Simulation summary

We ran PET-MAD-S 1.6+D3(BJ) (machine-learned potential) on SnGe2N4 (P21/m) and found that its heat of formation is -0.07 eV/atom.